Computed values

Q: What does r²SCAN give for ZnGaAlO4 (Imma)?
A: The mass per unit volume is 5.44 g/cc, the energy relative to competing phases is 8 meV atom⁻¹ and the cohesive energy is 5.20 eV atom⁻¹.

Task: estimate the r²SCAN result for the (11-1) surface of Th6N5 (C2/m).
Answer: work function Φ 2.78 eV

Q: What does r²SCAN give for tetragonal Ga2Ti6N (P4/mmm, no. 123)?
A: The maximum atomic magnetic moment μ_max is 0.67 μ_B, the magnetisation μ0M is 0.00 T, the magnitude of the spin polarisation P at the Fermi energy is 0.00 % and the lowest energy among non-FM spin configurations, referenced to FM is -12 meV per magnetic atom.

Task: estimate the r2SCAN+rVV10 result for CuZnAlTe3 (Cm).
Answer: bulk elastic modulus 56 GPa

Task: estimate the r²SCAN result for the (110) facet of orthorhombic SnPd3Mg (Cmcm, no. 63).
Answer: surface energy γ 1.20 J m-2

Task: estimate the ensemble Monte Carlo (on r2SCAN's valleys corrected by HSE06) result for monoclinic MoSrBa2O6 (P21/c, no. 14) (bands: hse06, direction: fastest, kelvin: 300, field: 100, length: 50) (remark: with couplings borrowed from higher states).
Answer: maximum electron drift velocity 0.87 10⁷ cm/s, applied field needed to bring electrons to 90% of their highest drift velocity 640 kV/cm, percentage fall in electron velocity from its maximum on doubling the field 8 %, electron vd (100 kV/cm) 0.31 10⁷ cm/s, average energy per electron in an electric field of 100 kV/cm 0.052 eV and mean electron velocity over the first 50 nm of travel (E = 100 kV/cm) 0.29 10⁷ cm/s

Task: estimate the r2SCAN+rVV10 result for rhombohedral PaOI2 (R3m, no. 160).
Answer: bulk elastic modulus 44 GPa

Task: estimate the r2SCAN+U result for trigonal Ni2CdF6 (P-31m, no. 162) (remark: the magnetic order is undecided).
Answer: net spin moment 0.00 μ_B/atom